tetragonal Ca$_{2}$Zn (I4/mmm, no. 139) | r2SCAN with the coupling to phonons | Sommerfeld constant from r2SCAN with any spin-orbit coupling correction included 7.43 mJ/(mol K²)
orthorhombic BaAuSn (Imm2, no. 44) | Eliashberg theory (on r2SCAN's linear response, with PBEsol's spin-orbit correction) | Sommerfeld constant from r2SCAN with any spin-orbit coupling correction included 2.44 mJ/(mol K²) | r2SCAN superconducting critical temperature from the anisotropic Eliashberg equations with any spin–orbit coupling (SOC) correction applied 0.0 K | λ 0.29 | superconducting transition temperature from isotropic Eliashberg theory 0.0 K | r2SCAN λ⟨ω²⟩ with spin-orbit correction where applied 34 meV² | logarithmic average phonon frequency ω$_{log}$ in r2SCAN, including any spin-orbit correction 9.3 meV
rhombohedral La$_{2}$Zn$_{15}$Al$_{2}$ (R$\bar{3}$m, no. 166) | r2SCAN with the coupling to phonons | Sommerfeld constant from r2SCAN with any spin-orbit coupling correction included 11.24 mJ/(mol K²)
orthorhombic Zr$_{3}$BN (Cmcm, no. 63) | r2SCAN with the coupling to phonons | Sommerfeld constant from r2SCAN with any spin-orbit coupling correction included 9.10 mJ/(mol K²)
tetragonal NdZnGa$_{3}$ (I4mm, no. 107) | r2SCAN with the coupling to phonons | Sommerfeld constant from r2SCAN with any spin-orbit coupling correction included 2.68 mJ/(mol K²)
tetragonal V$_{8}$N (P4$_{2}$/mnm, no. 136) | r2SCAN with the coupling to phonons | Sommerfeld constant from r2SCAN with any spin-orbit coupling correction included 33.47 mJ/(mol K²)
orthorhombic VMoB$_{2}$ (Amm2, no. 38), spin-orbit: if heavy | r2SCAN with the coupling to phonons | Sommerfeld constant from r2SCAN with any spin-orbit coupling correction included 6.42 mJ/(mol K²)
NbW2 (Fmmm) | Eliashberg theory (on r2SCAN's linear response, with PBEsol's spin-orbit correction) | Sommerfeld constant from r2SCAN with any spin-orbit coupling correction included 3.61 mJ/(mol K²) | r2SCAN superconducting critical temperature from the anisotropic Eliashberg equations with any spin–orbit coupling (SOC) correction applied 0.0 K | λ 0.21 | superconducting transition temperature from isotropic Eliashberg theory 0.0 K | r2SCAN λ⟨ω²⟩ with spin-orbit correction where applied 106 meV² | logarithmic average phonon frequency ω$_{log}$ in r2SCAN, including any spin-orbit correction 19.9 meV
Sc5Ge3 (P63/mcm) | r2SCAN with the coupling to phonons | Sommerfeld constant from r2SCAN with any spin-orbit coupling correction included 13.24 mJ/(mol K²)
tetragonal Hf$_{4}$ZrC$_{5}$ (I4/m, no. 87) | Eliashberg theory (on r2SCAN's linear response, with PBEsol's spin-orbit correction) | Sommerfeld constant from r2SCAN with any spin-orbit coupling correction included 2.84 mJ/(mol K²) | r2SCAN superconducting critical temperature from the anisotropic Eliashberg equations with any spin–orbit coupling (SOC) correction applied 0.0 K | λ 0.17 | isotropic Eliashberg T$_{c}$ (r2SCAN, SOC-corrected where applicable) 0.0 K | r2SCAN λ⟨ω²⟩ with spin-orbit correction where applied 462 meV² | logarithmic average phonon frequency ω$_{log}$ 39.4 meV
Pt7AgSb2 (I4/mmm) | Eliashberg theory (on r2SCAN's linear response, with PBEsol's spin-orbit correction) | Sommerfeld constant from r2SCAN with any spin-orbit coupling correction included 15.12 mJ/(mol K²) | r2SCAN superconducting critical temperature from the anisotropic Eliashberg equations with any spin–orbit coupling (SOC) correction applied 0.0 K | λ$_{ep}$ (r2SCAN, with any SOC correction) 0.32 | isotropic Eliashberg T$_{c}$ (r2SCAN, SOC-corrected where applicable) 0.0 K | λ × mean-squared phonon energy 47 meV² | logarithmic average phonon frequency ω$_{log}$ in r2SCAN, including any spin-orbit correction 10.0 meV
Sm3ZnO (Cmcm) | r2SCAN with the coupling to phonons | Sommerfeld constant from r2SCAN with any spin-orbit coupling correction included 12.56 mJ/(mol K²)
hexagonal Sc$_{2}$BeSi$_{3}$ (P6/mmm, no. 191), spin-orbit: if heavy | r2SCAN with the coupling to phonons | Sommerfeld constant from r2SCAN with any spin-orbit coupling correction included 3.00 mJ/(mol K²)
orthorhombic TaRuAs (Pnma, no. 62) | Eliashberg theory (on r2SCAN's linear response, with PBEsol's spin-orbit correction) | Sommerfeld constant from r2SCAN with any spin-orbit coupling correction included 2.02 mJ/(mol K²) | r2SCAN superconducting critical temperature from the anisotropic Eliashberg equations with any spin–orbit coupling (SOC) correction applied 0.0 K | λ$_{ep}$ (r2SCAN, with any SOC correction) 0.28 | isotropic Eliashberg T$_{c}$ (r2SCAN, SOC-corrected where applicable) 0.0 K | λ × mean-squared phonon energy 87.4 meV² | logarithmic average phonon frequency ω$_{log}$ in r2SCAN, including any spin-orbit correction 14.0 meV
LaRu2Al2B (P4/mmm) | r2SCAN with the coupling to phonons | Sommerfeld constant from r2SCAN with any spin-orbit coupling correction included 5.61 mJ/(mol K²)
trigonal Lu$_{3}$P$_{2}$Se (P$\bar{3}$m1, no. 164) | Eliashberg theory (on r2SCAN's linear response, with PBEsol's spin-orbit correction) | Sommerfeld constant from r2SCAN with any spin-orbit coupling correction included 3.13 mJ/(mol K²) | r2SCAN superconducting critical temperature from the anisotropic Eliashberg equations with any spin–orbit coupling (SOC) correction applied 0.0 K | λ 0.18 | isotropic Eliashberg T$_{c}$ (r2SCAN, SOC-corrected where applicable) 0.0 K | r2SCAN λ⟨ω²⟩ with spin-orbit correction where applied 87 meV² | logarithmic average phonon frequency ω$_{log}$ 16.8 meV
Ti6O (P-31c) | r2SCAN with the coupling to phonons | Sommerfeld constant from r2SCAN with any spin-orbit coupling correction included 13.64 mJ/(mol K²)
tetragonal Ti$_{2}$TcIn (P4/mmm, no. 123) | r2SCAN with the coupling to phonons | Sommerfeld constant from r2SCAN with any spin-orbit coupling correction included 3.60 mJ/(mol K²)
orthorhombic CaAg$_{2}$ (Imma, no. 74) | r2SCAN with the coupling to phonons | Sommerfeld constant from r2SCAN with any spin-orbit coupling correction included 2.89 mJ/(mol K²)
trigonal LiBa$_{2}$Sn$_{6}$ (P$\bar{3}$m1, no. 164) | Eliashberg theory (on r2SCAN's linear response, with PBEsol's spin-orbit correction) | Sommerfeld constant from r2SCAN with any spin-orbit coupling correction included 15.78 mJ/(mol K²) | r2SCAN superconducting critical temperature from the anisotropic Eliashberg equations with any spin–orbit coupling (SOC) correction applied 4.3 K | λ 0.92 | isotropic Eliashberg T$_{c}$ (r2SCAN, SOC-corrected where applicable) 4.1 K | spread of the SC gap Δ(k) over the FS (r2SCAN, incl. any SOC correction) 43 % | clean-limit London penetration depth (r2SCAN, with any spin-orbit correction) 64 nm
TiVB4 (P6/mmm) | r2SCAN with the coupling to phonons | Sommerfeld constant from r2SCAN with any spin-orbit coupling correction included 5.74 mJ/(mol K²)
Ti4Co7Si6 (Im-3m) | r2SCAN with the coupling to phonons | Sommerfeld constant from r2SCAN with any spin-orbit coupling correction included 32.62 mJ/(mol K²)
tetragonal Hf$_{3}$Sn (I4/mmm, no. 139) | Eliashberg theory (on r2SCAN's linear response, with PBEsol's spin-orbit correction) | Sommerfeld constant from r2SCAN with any spin-orbit coupling correction included 7.06 mJ/(mol K²) | r2SCAN superconducting critical temperature from the anisotropic Eliashberg equations with any spin–orbit coupling (SOC) correction applied 0.2 K | λ 0.38 | superconducting transition temperature from isotropic Eliashberg theory 0.1 K | clean-limit London penetration depth (r2SCAN, with any spin-orbit correction) 61 nm | r2SCAN superconducting coherence length in the clean limit, including any spin-orbit correction 3280 nm
rhombohedral Y$_{2}$N (R$\bar{3}$m, no. 166) | r2SCAN with the coupling to phonons | Sommerfeld constant from r2SCAN with any spin-orbit coupling correction included 6.82 mJ/(mol K²)